Relaxed structures from a DFT study of W on Si's site at the threading edge (a-type) dislocation in SiC (P63mc)

They can include metastable forms and reference structures, such as a clean host or a free molecule. Learned potentials proposed many of the starting structures, and made any amorphous part.

The defect in the perfect supercell (C240Si239W, charge +1, net moment 1 μB), relaxed in r2SCAN:
480
Lattice="15.3883 -15.992 0 15.3883 15.992 0 0 0 10.0766" pbc="T T T"
Si 13.828 -13.264 0.007
Si 16.947 -13.271 0.004
Si 6.161 -5.334 -0.001
Si 24.616 -5.334 0
Si 4.631 -2.673 -0.001
Si 23.077 -2.667 -0.001
Si 26.147 -2.673 0
Si 3.12 -0.006 0.004
Si 24.605 -0.001 0
Si 27.655 -0.005 0.007
Si 12.31 5.326 -0.001
Si 15.388 5.326 -0.001
Si 18.466 5.326 -0.001
Si 10.767 7.988 0
Si 13.848 7.987 0
Si 16.929 7.987 0
Si 20.01 7.987 0
Si 12.298 10.64 0.003
Si 15.389 10.642 0.004
Si 18.48 10.639 0.003
Si 13.809 13.275 0.013
Si 16.972 13.272 0.013
C 13.847 -13.321 1.89
C 16.928 -13.323 1.887
C 12.309 -10.655 1.886
C 15.388 -10.655 1.885
C 18.467 -10.656 1.885
C 7.695 -7.996 1.887
C 10.771 -7.993 1.887
C 13.849 -7.992 1.886
C 16.927 -7.992 1.886
C 20.005 -7.993 1.886
C 6.157 -5.333 1.888
C 9.234 -5.33 1.887
C 12.311 -5.328 1.886
C 15.388 -5.328 1.886
C 18.466 -5.328 1.886
C 21.543 -5.33 1.887
C 24.619 -5.333 1.888
C 4.62 -2.669 1.888
C 7.696 -2.666 1.887
C 10.773 -2.664 1.887
C 13.85 -2.664 1.887
C 16.927 -2.664 1.887
C 20.004 -2.664 1.887
C 23.08 -2.666 1.888
C 26.157 -2.669 1.889
C 3.082 0 1.887
C 6.16 0 1.886
C 9.235 0 1.886
C 12.311 0 1.887
C 15.388 0 1.887
C 18.465 0 1.887
C 21.541 0 1.887
C 24.616 0 1.887
C 27.692 0 1.889
C 4.617 2.667 1.884
C 7.695 2.665 1.886
C 10.772 2.665 1.887
C 13.849 2.665 1.887
C 16.927 2.665 1.887
C 20.005 2.665 1.887
C 23.082 2.665 1.887
C 26.159 2.668 1.886
C 6.155 5.332 1.886
C 9.232 5.329 1.887
C 12.31 5.329 1.888
C 15.388 5.328 1.888
C 18.466 5.329 1.888
C 21.544 5.329 1.887
C 24.621 5.332 1.887
C 7.693 7.995 1.887
C 10.77 7.992 1.888
C 13.849 7.992 1.889
C 16.928 7.992 1.889
C 20.007 7.992 1.888
C 12.306 10.653 1.891
C 15.389 10.655 1.89
C 18.471 10.653 1.89
C 13.842 13.314 1.895
C 16.935 13.315 1.896
C 15.382 15.966 1.939
Si 15.388 -14.194 2.523
Si 13.847 -11.534 2.52
Si 16.929 -11.535 2.518
Si 9.233 -8.882 2.518
Si 12.31 -8.876 2.518
Si 15.388 -8.875 2.517
Si 18.467 -8.877 2.518
Si 21.543 -8.883 2.518
Si 7.698 -6.22 2.519
Si 10.773 -6.216 2.518
Si 13.85 -6.214 2.518
Si 16.927 -6.214 2.518
Si 20.004 -6.216 2.518
Si 23.079 -6.221 2.519
Si 6.163 -3.558 2.519
Si 9.237 -3.554 2.518
Si 12.312 -3.551 2.518
Si 15.388 -3.551 2.518
Si 18.465 -3.552 2.518
Si 21.54 -3.554 2.519
Si 24.614 -3.558 2.52
Si 1.567 -0.906 2.536
Si 4.63 -0.893 2.518
Si 7.701 -0.89 2.518
Si 10.775 -0.888 2.518
Si 13.85 -0.887 2.518
Si 16.926 -0.887 2.518
Si 20.002 -0.888 2.518
Si 23.075 -0.89 2.519
Si 26.145 -0.893 2.52
Si 29.205 -0.909 2.541
Si 3.085 1.781 2.517
Si 6.16 1.778 2.517
Si 9.235 1.777 2.518
Si 12.312 1.776 2.518
Si 15.388 1.776 2.518
Si 18.465 1.776 2.518
Si 21.541 1.777 2.518
Si 24.616 1.778 2.518
Si 27.691 1.782 2.519
Si 4.619 4.447 2.517
Si 7.695 4.442 2.518
Si 10.772 4.44 2.518
Si 13.849 4.44 2.519
Si 16.927 4.44 2.519
Si 20.005 4.441 2.519
Si 23.082 4.443 2.518
Si 26.158 4.448 2.518
Si 9.231 7.105 2.519
Si 12.309 7.103 2.52
Si 15.388 7.102 2.52
Si 18.468 7.103 2.52
Si 21.546 7.105 2.519
Si 10.766 9.765 2.521
Si 13.847 9.764 2.521
Si 16.93 9.764 2.521
Si 20.011 9.765 2.521
Si 12.298 12.424 2.525
Si 15.388 12.425 2.524
Si 18.479 12.424 2.525
C 15.387 -14.218 4.416
C 13.849 -11.543 4.41
C 16.927 -11.544 4.408
C 9.234 -8.884 4.412
C 12.311 -8.88 4.412
C 15.388 -8.88 4.411
C 18.466 -8.88 4.411
C 21.542 -8.884 4.412
C 7.696 -6.22 4.413
C 10.772 -6.217 4.412
C 13.85 -6.216 4.412
C 16.927 -6.216 4.412
C 20.004 -6.217 4.412
C 23.081 -6.22 4.413
C 6.158 -3.556 4.413
C 9.234 -3.553 4.412
C 12.311 -3.552 4.412
C 15.388 -3.552 4.412
C 18.465 -3.552 4.412
C 21.542 -3.553 4.413
C 24.618 -3.556 4.414
C 1.543 -0.896 4.427
C 4.622 -0.892 4.409
C 7.697 -0.889 4.412
C 10.773 -0.888 4.412
C 13.85 -0.888 4.412
C 16.927 -0.887 4.412
C 20.003 -0.888 4.413
C 23.08 -0.889 4.413
C 26.154 -0.892 4.412
C 29.23 -0.897 4.43
C 3.079 1.776 4.409
C 6.156 1.776 4.411
C 9.233 1.777 4.412
C 12.311 1.777 4.413
C 15.388 1.777 4.413
C 18.466 1.777 4.413
C 21.543 1.777 4.413
C 24.621 1.777 4.412
C 27.697 1.776 4.411
C 4.616 4.443 4.411
C 7.693 4.442 4.412
C 10.771 4.441 4.413
C 13.849 4.441 4.413
C 16.927 4.441 4.413
C 20.005 4.441 4.413
C 23.083 4.442 4.413
C 26.16 4.444 4.412
C 9.231 7.106 4.413
C 12.309 7.105 4.414
C 15.388 7.105 4.414
C 18.467 7.105 4.414
C 21.546 7.106 4.413
C 10.769 9.769 4.415
C 13.848 9.77 4.416
C 16.928 9.77 4.416
C 20.008 9.769 4.415
C 12.305 12.432 4.417
C 15.388 12.434 4.417
C 18.471 12.432 4.417
Si 13.842 -13.316 5.027
Si 16.933 -13.316 5.026
Si 12.307 -10.653 5.035
Si 15.388 -10.652 5.035
Si 18.469 -10.654 5.034
Si 7.695 -7.996 5.037
Si 10.771 -7.992 5.036
Si 13.849 -7.99 5.036
Si 16.928 -7.99 5.035
Si 20.006 -7.992 5.036
Si 6.159 -5.334 5.038
Si 9.235 -5.33 5.037
Si 12.311 -5.327 5.036
Si 15.388 -5.327 5.036
Si 18.465 -5.327 5.036
Si 21.542 -5.33 5.037
Si 24.618 -5.334 5.038
Si 4.623 -2.67 5.037
Si 7.698 -2.666 5.037
Si 10.774 -2.664 5.036
Si 13.85 -2.663 5.036
Si 16.927 -2.663 5.036
Si 20.003 -2.664 5.037
Si 23.078 -2.666 5.037
Si 26.153 -2.67 5.038
Si 3.091 -0.002 5.03
Si 6.162 0 5.035
Si 9.237 0 5.036
Si 12.312 0 5.036
Si 15.388 0 5.037
Si 18.464 0 5.037
Si 21.54 0 5.037
Si 24.613 0 5.036
Si 27.684 -0.002 5.033
Si 4.621 2.668 5.034
Si 7.697 2.666 5.035
Si 10.773 2.665 5.036
Si 13.85 2.664 5.037
Si 16.927 2.664 5.037
Si 20.003 2.665 5.037
Si 23.079 2.666 5.036
Si 26.155 2.669 5.035
Si 6.157 5.333 5.035
Si 9.233 5.329 5.037
Si 12.31 5.328 5.037
Si 15.388 5.327 5.037
Si 18.466 5.328 5.037
Si 21.543 5.329 5.037
Si 24.619 5.333 5.036
Si 7.693 7.995 5.037
Si 10.77 7.991 5.038
Si 13.849 7.99 5.038
Si 16.928 7.99 5.038
Si 20.007 7.991 5.038
Si 12.306 10.651 5.039
Si 15.388 10.651 5.04
Si 18.47 10.652 5.039
Si 13.843 13.312 5.038
Si 16.933 13.312 5.037
Si 15.387 15.986 5.037
C 13.846 -13.312 6.915
C 16.93 -13.312 6.911
C 12.309 -10.654 6.923
C 15.388 -10.655 6.923
C 18.468 -10.654 6.922
C 7.695 -7.996 6.925
C 10.771 -7.992 6.924
C 13.849 -7.991 6.924
C 16.927 -7.991 6.924
C 20.005 -7.992 6.924
C 6.157 -5.332 6.926
C 9.234 -5.329 6.925
C 12.311 -5.328 6.925
C 15.388 -5.328 6.924
C 18.466 -5.328 6.925
C 21.543 -5.329 6.925
C 24.62 -5.332 6.926
C 4.619 -2.668 6.926
C 7.696 -2.666 6.925
C 10.773 -2.664 6.925
C 13.85 -2.664 6.925
C 16.927 -2.664 6.925
C 20.004 -2.664 6.925
C 23.081 -2.666 6.926
C 26.158 -2.668 6.927
C 3.091 -0.005 6.914
C 6.16 -0.001 6.923
C 9.235 0 6.925
C 12.311 0 6.925
C 15.388 0 6.925
C 18.465 0 6.925
C 21.541 0 6.925
C 24.617 0 6.925
C 27.686 -0.004 6.919
C 4.618 2.667 6.924
C 7.695 2.665 6.924
C 10.772 2.665 6.925
C 13.849 2.664 6.925
C 16.927 2.664 6.926
C 20.004 2.665 6.925
C 23.082 2.665 6.925
C 26.159 2.668 6.925
C 6.156 5.332 6.924
C 9.232 5.329 6.925
C 12.31 5.329 6.926
C 15.388 5.328 6.926
C 18.466 5.329 6.926
C 21.544 5.329 6.925
C 24.621 5.332 6.925
C 7.693 7.996 6.925
C 10.77 7.993 6.926
C 13.849 7.992 6.927
C 16.928 7.992 6.927
C 20.007 7.992 6.926
C 12.307 10.655 6.927
C 15.389 10.656 6.93
C 18.47 10.655 6.927
C 13.843 13.316 6.928
C 16.934 13.316 6.928
C 0 0 6.957
Si 15.389 -12.426 7.549
Si 1.574 0.91 7.512
Si 29.204 0.91 7.516
Si 15.389 14.18 7.528
Si 12.302 -12.424 7.552
Si 18.474 -12.425 7.55
Si 10.768 -9.765 7.555
Si 13.848 -9.764 7.554
Si 16.929 -9.764 7.554
Si 20.009 -9.766 7.554
Si 9.232 -7.105 7.556
Si 12.31 -7.102 7.556
Si 15.388 -7.102 7.555
Si 18.467 -7.103 7.556
Si 21.544 -7.105 7.556
Si 4.621 -4.448 7.557
Si 7.697 -4.443 7.557
Si 10.773 -4.44 7.556
Si 13.85 -4.439 7.556
Si 16.927 -4.439 7.556
Si 20.004 -4.44 7.556
Si 23.08 -4.443 7.557
Si 26.156 -4.448 7.557
Si 3.086 -1.781 7.553
Si 6.161 -1.778 7.556
Si 9.236 -1.777 7.556
Si 12.312 -1.776 7.556
Si 15.388 -1.776 7.556
Si 18.465 -1.776 7.556
Si 21.541 -1.777 7.557
Si 24.616 -1.778 7.556
Si 27.692 -1.781 7.554
Si 4.629 0.891 7.551
Si 7.7 0.889 7.555
Si 10.775 0.888 7.556
Si 13.85 0.888 7.556
Si 16.926 0.888 7.557
Si 20.002 0.888 7.556
Si 23.076 0.889 7.556
Si 26.147 0.892 7.553
Si 6.161 3.557 7.555
Si 9.235 3.553 7.556
Si 12.311 3.552 7.557
Si 15.388 3.551 7.557
Si 18.465 3.552 7.557
Si 21.541 3.553 7.556
Si 24.616 3.558 7.556
Si 7.696 6.22 7.556
Si 10.771 6.215 7.557
Si 13.849 6.214 7.558
Si 16.927 6.214 7.558
Si 20.005 6.215 7.557
Si 23.081 6.22 7.556
Si 9.232 8.882 7.557
Si 12.308 8.875 7.558
Si 15.388 8.874 7.559
Si 18.469 8.875 7.558
Si 21.545 8.882 7.557
Si 13.845 11.532 7.559
Si 16.933 11.532 7.559
C 12.294 -12.411 9.448
C 15.389 -12.425 9.448
C 18.48 -12.414 9.446
C 10.765 -9.762 9.45
C 13.847 -9.764 9.449
C 16.929 -9.764 9.449
C 20.01 -9.764 9.449
C 15.388 -7.103 9.45
C 18.467 -7.103 9.45
C 4.633 0.892 9.448
C 7.7 0.889 9.45
C 26.143 0.893 9.45
C 1.63 0.962 9.4
C 29.145 0.97 9.41
C 6.159 3.557 9.449
C 15.395 14.076 9.439
C 9.231 -7.104 9.451
C 12.309 -7.103 9.45
C 21.545 -7.104 9.45
C 4.619 -4.447 9.452
C 7.695 -4.442 9.451
C 10.772 -4.44 9.451
C 13.849 -4.44 9.45
C 16.927 -4.44 9.45
C 20.005 -4.44 9.451
C 23.082 -4.442 9.451
C 26.159 -4.446 9.453
C 3.082 -1.779 9.451
C 6.159 -1.777 9.451
C 9.235 -1.776 9.451
C 12.311 -1.776 9.451
C 15.388 -1.776 9.451
C 18.465 -1.776 9.451
C 21.542 -1.776 9.451
C 24.618 -1.777 9.452
C 27.698 -1.777 9.451
C 10.774 0.888 9.45
C 13.85 0.888 9.451
C 16.927 0.888 9.451
C 20.003 0.888 9.451
C 23.077 0.889 9.45
C 9.234 3.553 9.45
C 12.311 3.552 9.451
C 15.388 3.552 9.451
C 18.465 3.552 9.451
C 21.542 3.553 9.451
C 24.617 3.557 9.45
C 7.696 6.22 9.45
C 10.771 6.215 9.451
C 13.849 6.214 9.452
C 16.927 6.214 9.452
C 20.006 6.214 9.451
C 23.081 6.22 9.451
C 9.233 8.883 9.452
C 12.307 8.873 9.452
C 15.388 8.875 9.453
C 18.471 8.872 9.452
C 21.544 8.883 9.452
C 13.839 11.52 9.455
C 16.94 11.518 9.455
W 15.384 15.976 10.001
Si 12.302 -10.638 10.075
Si 15.389 -10.64 10.073
Si 18.474 -10.64 10.074
Si 7.695 -7.996 10.075
Si 10.769 -7.987 10.075
Si 13.849 -7.986 10.074
Si 16.928 -7.986 10.074
Si 20.007 -7.988 10.074
Si 9.235 -5.329 10.075
Si 12.311 -5.326 10.074
Si 15.388 -5.325 10.074
Si 18.466 -5.326 10.074
Si 21.542 -5.329 10.075
Si 7.7 -2.667 10.075
Si 10.774 -2.664 10.075
Si 13.85 -2.663 10.075
Si 16.927 -2.663 10.075
Si 20.002 -2.664 10.075
Si 6.171 -0.002 10.075
Si 9.239 0 10.075
Si 12.313 0 10.075
Si 15.388 0 10.075
Si 18.464 0 10.075
Si 21.538 0 10.075
Si 4.625 2.674 10.073
Si 7.699 2.666 10.074
Si 10.773 2.664 10.075
Si 13.85 2.663 10.075
Si 16.927 2.663 10.075
Si 20.003 2.664 10.075
Si 23.078 2.666 10.075
Si 26.151 2.675 10.075
Si 6.158 5.335 10.074
Si 9.233 5.328 10.075
Si 21.544 5.328 10.075
Si 24.618 5.336 10.075
Si 7.693 7.996 10.075

The defect in the perfect supercell (C240Si239W, charge +1, net moment 1 μB), relaxed in r2SCAN:
480
Lattice="15.3883 -15.992 0 15.3883 15.992 0 0 0 10.0766" pbc="T T T"
Si 13.842 -13.319 0.001
Si 16.932 -13.277 0.026
Si 12.306 -10.656 0
Si 15.383 -10.642 0.003
Si 18.471 -10.642 0.002
Si 7.695 -7.999 -0.001
Si 10.771 -7.994 -0.001
Si 13.847 -7.987 0
Si 16.927 -7.985 0
Si 20.007 -7.987 0
Si 6.159 -5.337 -0.001
Si 12.311 -5.327 -0.001
Si 15.388 -5.325 -0.001
Si 18.466 -5.325 -0.001
Si 4.627 -2.677 0.001
Si 3.118 -0.01 0.023
Si 30.746 -0.01 0.02
Si 4.625 2.673 0.002
Si 7.7 2.667 -0.001
Si 6.159 5.336 0
Si 9.235 5.331 -0.001
Si 24.619 5.331 -0.001
Si 7.695 7.998 -0.001
Si 18.468 10.654 -0.001
Si 16.928 13.317 0.001
C 13.847 -13.325 1.887
C 16.927 -13.317 1.901
C 12.31 -10.66 1.888
C 15.386 -10.654 1.89
C 18.468 -10.655 1.889
C 7.695 -7.998 1.887
C 10.772 -7.995 1.888
C 13.848 -7.992 1.888
C 16.927 -7.991 1.888
C 20.006 -7.992 1.888
C 6.157 -5.335 1.887
C 9.234 -5.332 1.887
C 12.31 -5.329 1.888
C 15.388 -5.328 1.888
C 18.466 -5.328 1.888
C 21.544 -5.329 1.887
C 24.621 -5.331 1.887
C 4.62 -2.673 1.887
C 7.696 -2.667 1.887
C 10.773 -2.665 1.887
C 13.85 -2.664 1.887
C 16.927 -2.663 1.887
C 20.005 -2.664 1.887
C 23.082 -2.665 1.887
C 26.159 -2.667 1.886
C 3.087 -0.005 1.9
C 6.16 -0.001 1.886
C 9.235 0 1.887
C 12.312 0 1.887
C 15.389 0.001 1.887
C 18.466 0.001 1.887
C 21.543 0 1.887
C 24.619 0 1.886
C 27.694 0 1.883
C 30.768 -0.005 1.899
C 4.618 2.667 1.888
C 7.695 2.665 1.888
C 10.772 2.665 1.887
C 13.85 2.665 1.887
C 16.927 2.665 1.887
C 20.005 2.665 1.887
C 23.082 2.665 1.887
C 26.159 2.665 1.887
C 6.156 5.332 1.888
C 9.233 5.33 1.887
C 12.31 5.33 1.887
C 15.388 5.329 1.887
C 18.466 5.329 1.887
C 21.544 5.329 1.887
C 24.621 5.33 1.887
C 7.694 7.997 1.887
C 10.771 7.994 1.887
C 13.849 7.994 1.887
C 16.927 7.993 1.887
C 20.005 7.993 1.887
C 12.309 10.658 1.886
C 15.388 10.658 1.887
C 18.467 10.658 1.887
C 13.847 13.32 1.884
C 16.927 13.321 1.886
Si 15.381 -14.211 2.513
Si 13.846 -11.544 2.519
Si 16.927 -11.53 2.519
Si 9.233 -8.885 2.519
Si 12.309 -8.88 2.519
Si 15.387 -8.873 2.52
Si 18.467 -8.873 2.52
Si 21.545 -8.88 2.519
Si 7.697 -6.223 2.518
Si 10.773 -6.218 2.519
Si 13.849 -6.213 2.519
Si 16.927 -6.212 2.519
Si 20.005 -6.213 2.519
Si 23.081 -6.218 2.518
Si 6.162 -3.562 2.518
Si 9.237 -3.556 2.518
Si 12.312 -3.552 2.519
Si 15.389 -3.55 2.519
Si 18.466 -3.55 2.518
Si 21.542 -3.552 2.518
Si 24.618 -3.555 2.517
Si 1.539 -0.899 2.511
Si 4.633 -0.901 2.514
Si 7.702 -0.892 2.517
Si 10.776 -0.889 2.518
Si 13.851 -0.887 2.518
Si 16.927 -0.887 2.518
Si 20.003 -0.887 2.518
Si 23.079 -0.889 2.518
Si 26.152 -0.891 2.516
Si 29.221 -0.9 2.511
Si 3.085 1.78 2.515
Si 6.161 1.776 2.518
Si 9.237 1.776 2.518
Si 12.312 1.777 2.518
Si 15.389 1.777 2.518
Si 18.465 1.777 2.518
Si 21.542 1.777 2.518
Si 24.617 1.777 2.518
Si 27.693 1.777 2.517
Si 4.619 4.448 2.519
Si 7.696 4.443 2.519
Si 10.773 4.442 2.518
Si 13.85 4.441 2.518
Si 16.927 4.441 2.518
Si 20.004 4.441 2.518
Si 23.081 4.442 2.518
Si 26.158 4.444 2.518
Si 9.233 7.107 2.518
Si 12.31 7.105 2.518
Si 15.388 7.104 2.518
Si 18.466 7.104 2.518
Si 21.544 7.105 2.518
Si 10.769 9.77 2.518
Si 13.847 9.768 2.518
Si 16.927 9.767 2.518
Si 20.007 9.768 2.518
Si 12.304 12.431 2.516
Si 15.386 12.43 2.517
Si 18.469 12.43 2.518
C 15.386 -14.213 4.41
C 13.849 -11.547 4.415
C 16.926 -11.535 4.413
C 9.234 -8.886 4.413
C 12.311 -8.883 4.414
C 15.387 -8.877 4.414
C 18.466 -8.877 4.414
C 21.543 -8.883 4.414
C 7.697 -6.222 4.413
C 10.773 -6.219 4.413
C 13.849 -6.215 4.413
C 16.927 -6.214 4.413
C 20.005 -6.215 4.413
C 23.081 -6.219 4.413
C 6.16 -3.56 4.412
C 9.236 -3.555 4.413
C 12.312 -3.552 4.413
C 15.389 -3.551 4.413
C 18.466 -3.551 4.413
C 21.543 -3.552 4.412
C 24.619 -3.555 4.412
C 1.54 -0.895 4.405
C 4.631 -0.901 4.404
C 7.699 -0.891 4.412
C 10.774 -0.889 4.413
C 13.85 -0.887 4.413
C 16.927 -0.887 4.413
C 20.004 -0.887 4.412
C 23.081 -0.889 4.412
C 26.156 -0.891 4.41
C 29.221 -0.901 4.398
C 3.079 1.778 4.415
C 6.155 1.775 4.413
C 9.233 1.776 4.413
C 12.311 1.777 4.413
C 15.388 1.777 4.413
C 18.466 1.777 4.413
C 21.543 1.777 4.412
C 24.621 1.776 4.412
C 27.699 1.776 4.412
C 4.615 4.444 4.415
C 7.693 4.442 4.413
C 10.771 4.442 4.413
C 13.849 4.441 4.413
C 16.927 4.441 4.413
C 20.005 4.441 4.413
C 23.083 4.442 4.413
C 26.16 4.442 4.413
C 9.232 7.106 4.413
C 12.31 7.106 4.413
C 15.388 7.106 4.413
C 18.466 7.106 4.413
C 21.545 7.106 4.413
C 10.769 9.77 4.412
C 13.848 9.77 4.412
C 16.927 9.77 4.413
C 20.006 9.77 4.413
C 12.306 12.433 4.411
C 15.387 12.435 4.412
C 18.467 12.434 4.413
Si 13.842 -13.322 5.034
Si 16.926 -13.311 5.001
Si 12.306 -10.657 5.037
Si 15.381 -10.647 5.037
Si 18.471 -10.648 5.037
Si 7.695 -7.999 5.037
Si 10.771 -7.994 5.037
Si 13.846 -7.988 5.037
Si 16.927 -7.987 5.038
Si 20.007 -7.989 5.037
Si 6.159 -5.339 5.036
Si 9.235 -5.332 5.037
Si 12.31 -5.327 5.037
Si 15.388 -5.325 5.037
Si 18.466 -5.325 5.037
Si 21.544 -5.328 5.037
Si 24.62 -5.332 5.036
Si 4.624 -2.68 5.034
Si 7.699 -2.67 5.036
Si 10.774 -2.665 5.037
Si 13.85 -2.663 5.037
Si 16.927 -2.662 5.037
Si 20.004 -2.663 5.037
Si 23.08 -2.665 5.036
Si 26.155 -2.669 5.035
Si 3.095 -0.013 4.989
Si 6.166 -0.003 5.032
Si 9.239 -0.001 5.036
Si 12.313 0.001 5.037
Si 15.389 0.001 5.037
Si 18.465 0.001 5.037
Si 21.541 0.001 5.036
Si 24.616 0 5.035
Si 27.688 -0.003 5.03
Si 30.757 -0.013 4.981
Si 4.623 2.67 5.035
Si 7.699 2.666 5.036
Si 10.774 2.665 5.037
Si 13.85 2.665 5.037
Si 16.927 2.665 5.037
Si 20.004 2.665 5.037
Si 23.08 2.665 5.036
Si 26.155 2.667 5.035
Si 6.159 5.335 5.037
Si 9.235 5.331 5.037
Si 12.311 5.329 5.037
Si 15.388 5.328 5.037
Si 18.466 5.328 5.037
Si 21.543 5.329 5.037
Si 24.619 5.331 5.037
Si 7.695 7.997 5.037
Si 10.771 7.993 5.037
Si 13.849 7.991 5.037
Si 16.927 7.991 5.037
Si 20.005 7.991 5.037
Si 12.307 10.654 5.035
Si 15.387 10.653 5.036
Si 18.467 10.652 5.036
Si 13.842 13.314 5.031
Si 16.927 13.315 5.034
C 13.845 -13.324 6.927
C 16.918 -13.219 6.912
C 12.308 -10.657 6.926
C 15.377 -10.632 6.926
C 18.473 -10.636 6.926
C 7.696 -8 6.925
C 10.771 -7.995 6.926
C 13.845 -7.985 6.926
C 16.927 -7.987 6.926
C 20.008 -7.986 6.926
C 6.161 -5.341 6.925
C 9.235 -5.332 6.925
C 12.31 -5.326 6.926
C 15.388 -5.326 6.926
C 18.466 -5.326 6.926
C 21.544 -5.327 6.925
C 24.62 -5.332 6.925
C 4.632 -2.691 6.924
C 7.698 -2.669 6.925
C 10.773 -2.665 6.925
C 13.85 -2.663 6.926
C 16.927 -2.663 6.925
C 20.005 -2.663 6.925
C 23.081 -2.665 6.925
C 26.157 -2.668 6.923
C 3.15 -0.069 6.889
C 30.706 -0.058 6.873
C 6.168 -0.006 6.923
C 9.237 -0.001 6.925
C 12.312 0 6.925
C 15.389 0.001 6.925
C 18.466 0.001 6.925
C 21.542 0 6.925
C 24.617 -0.001 6.924
C 27.687 -0.005 6.921
C 4.618 2.666 6.927
C 7.696 2.665 6.925
C 10.772 2.665 6.925
C 13.85 2.665 6.925
C 16.927 2.665 6.925
C 20.004 2.665 6.925
C 23.081 2.665 6.925
C 26.157 2.665 6.925
C 6.156 5.334 6.926
C 9.233 5.33 6.926
C 12.31 5.329 6.925
C 15.388 5.329 6.925
C 18.466 5.328 6.925
C 21.544 5.329 6.925
C 24.621 5.33 6.925
C 7.694 7.997 6.926
C 10.77 7.993 6.925
C 13.848 7.992 6.925
C 16.927 7.992 6.925
C 20.006 7.992 6.926
C 12.306 10.653 6.924
C 15.387 10.653 6.925
C 18.468 10.653 6.925
C 13.837 13.307 6.922
C 16.927 13.314 6.928
Si 12.297 -12.431 7.558
Si 15.35 -12.388 7.566
Si 18.497 -12.394 7.563
Si 10.767 -9.77 7.557
Si 13.837 -9.753 7.559
Si 16.926 -9.755 7.56
Si 20.015 -9.755 7.559
Si 9.232 -7.108 7.557
Si 12.306 -7.1 7.558
Si 15.386 -7.098 7.558
Si 18.468 -7.099 7.558
Si 21.547 -7.101 7.557
Si 4.625 -4.464 7.557
Si 7.698 -4.448 7.557
Si 10.772 -4.441 7.557
Si 13.849 -4.438 7.557
Si 16.927 -4.437 7.557
Si 20.005 -4.438 7.557
Si 23.082 -4.441 7.556
Si 26.157 -4.447 7.556
Si 3.098 -1.835 7.566
Si 6.165 -1.787 7.558
Si 9.238 -1.778 7.557
Si 12.312 -1.776 7.557
Si 15.389 -1.775 7.557
Si 18.466 -1.775 7.557
Si 21.542 -1.776 7.556
Si 24.617 -1.778 7.556
Si 27.69 -1.785 7.556
W 1.54 0.89 7.558
Si 4.657 0.893 7.56
Si 7.708 0.889 7.557
Si 10.777 0.889 7.557
Si 13.851 0.889 7.557
Si 16.927 0.889 7.557
Si 20.003 0.889 7.557
Si 23.078 0.889 7.556
Si 26.147 0.89 7.556
Si 29.198 0.895 7.56
Si 6.167 3.56 7.558
Si 9.238 3.555 7.557
Si 12.313 3.553 7.557
Si 15.389 3.552 7.557
Si 18.465 3.552 7.557
Si 21.541 3.553 7.557
Si 24.616 3.555 7.557
Si 7.698 6.222 7.557
Si 10.773 6.217 7.557
Si 13.85 6.215 7.557
Si 16.927 6.214 7.557
Si 20.004 6.215 7.557
Si 23.081 6.217 7.557
Si 9.233 8.884 7.557
Si 12.309 8.877 7.556
Si 15.388 8.875 7.556
Si 18.467 8.875 7.557
Si 21.546 8.876 7.557
Si 13.843 11.53 7.556
Si 16.927 11.53 7.557
Si 15.371 14.165 7.564
C 27.698 -1.779 9.449
C 4.626 0.89 9.45
C 26.157 0.889 9.449
C 29.234 0.89 9.449
C 13.849 11.545 9.449
C 12.308 -12.435 9.451
C 15.384 -12.426 9.457
C 18.472 -12.424 9.454
C 10.77 -9.772 9.452
C 13.845 -9.765 9.453
C 16.927 -9.766 9.454
C 20.009 -9.765 9.453
C 9.232 -7.108 9.451
C 12.309 -7.104 9.452
C 15.387 -7.103 9.452
C 18.467 -7.103 9.452
C 21.546 -7.104 9.451
C 4.618 -4.449 9.451
C 7.695 -4.444 9.451
C 10.771 -4.441 9.451
C 13.849 -4.44 9.451
C 16.927 -4.44 9.451
C 20.005 -4.44 9.451
C 23.083 -4.441 9.451
C 26.16 -4.444 9.45
C 3.082 -1.78 9.457
C 6.158 -1.78 9.451
C 9.234 -1.777 9.451
C 12.311 -1.776 9.451
C 15.388 -1.776 9.451
C 18.466 -1.776 9.451
C 21.544 -1.776 9.451
C 24.621 -1.777 9.45
C 1.545 0.9 9.549
C 7.699 0.889 9.45
C 10.774 0.889 9.451
C 13.85 0.888 9.451
C 16.927 0.888 9.451
C 20.004 0.889 9.451
C 23.081 0.889 9.45
C 6.158 3.557 9.452
C 9.234 3.554 9.451
C 12.311 3.553 9.451
C 15.388 3.553 9.451
C 18.466 3.553 9.451
C 21.543 3.553 9.451
C 24.62 3.554 9.451
C 7.696 6.221 9.452
C 10.772 6.218 9.451
C 13.849 6.217 9.451
C 16.927 6.217 9.451
C 20.005 6.217 9.451
C 23.082 6.218 9.451
C 9.234 8.884 9.451
C 12.31 8.881 9.451
C 15.388 8.881 9.451
C 18.466 8.881 9.451
C 21.544 8.881 9.451
C 16.928 11.546 9.451
C 15.387 14.215 9.453
Si 9.235 -5.332 10.075
Si 21.544 -5.327 10.075
Si 24.62 -5.331 10.075
Si 7.7 -2.67 10.075
Si 10.775 -2.665 10.075
Si 13.851 -2.663 10.075
Si 16.927 -2.663 10.075
Si 20.004 -2.663 10.075
Si 23.08 -2.665 10.075
Si 26.155 -2.669 10.074
Si 6.171 -0.004 10.075
Si 9.24 -0.001 10.075
Si 12.313 0 10.075
Si 15.389 0.001 10.075
Si 18.465 0.001 10.075
Si 21.541 0 10.075
Si 24.616 -0.001 10.074
Si 27.686 -0.004 10.074
Si 10.775 2.665 10.075
Si 13.851 2.665 10.075
Si 16.927 2.664 10.075
Si 20.004 2.665 10.075
Si 23.08 2.665 10.075
Si 26.155 2.667 10.075
Si 12.311 5.329 10.075
Si 15.388 5.328 10.075
Si 18.466 5.328 10.075
Si 21.543 5.329 10.075
Si 10.771 7.994 10.075
Si 13.849 7.992 10.075
Si 16.927 7.991 10.075
Si 20.006 7.991 10.075
Si 12.307 10.656 10.075
Si 15.387 10.654 10.075
Si 13.841 13.317 10.075
